According to DFT-PBEsol, O14P4SrV2 [P-1] (uniaxial strain ∥ [010]: -1.5%) has a volume of 12.2 Å^3/atom.
At the SevenNet-0 (machine-learned potential) level, AlInPSb [R3m] shows a volume of 27.4 Å^3/atom.
At the DFT-PBE level, the lutetium yttrium aluminum oxide LuYAl2O6 [P4/mmm] shows a volume of 10.0 Å^3/atom.
At the DFT-PBE level, TiFe3Co2 [Cmmm] (-2% biaxial strain in the (010) plane) (remark: doubtful) shows a volume of 11.7 Å^3/atom.
At the PBE+D3(BJ) level, ZrMo2ReS8 [P3m1] shows a volume of 18.3 Å^3/atom.
According to DFT-PBEsol, the strontium lanthanum copper oxide SrLaCuO4 [Fmm2] has a volume of 12.9 Å^3/atom.
According to PET-OMat-S (machine-learned potential), half-Heusler CdCuSb has a volume of 21.5 Å^3/atom.
According to MACE-MPA-0 (machine-learned potential), GeSiTiZr [Pm] has a volume of 16.9 Å^3/atom.
According to PET-OMat-S (machine-learned potential), AuCoSn2 [R3] has a volume of 20.2 Å^3/atom.
According to PET-OMat-S+D3(BJ) (machine-learned potential), SeTeZn2 [P3m1] ((0001) biaxial strain, ε = +1%) has a volume of 25.8 Å^3/atom.
At the DFT-PBEsol level, HfTi3Nb2N6 [P3m1] shows a volume of 10.1 Å^3/atom.
According to PBE+D3(BJ), the calcium magnesium chloride CaMgCl4 [C2/m] (C2/m ordered phase, 67% dissimilar pairs) has a volume of 24.9 Å^3/atom.
According to PET-MAD-S 1.6 (machine-learned potential), RbSe6Te2 [R-3m] has a volume of 34.9 Å^3/atom.
At the DFT-PBEsol level, Cd2S3SeZn2 [P3m1] ((0001) biaxial strain, ε = +1%) shows a volume of 22.9 Å^3/atom.
At the DFT-PBEsol level, Sc2InAlO6 [R3] (at 4 GPa) shows a volume of 10.8 Å^3/atom.
According to DFT (LDA), AsIn2P [P-4m2] has a volume of 26.2 Å^3/atom.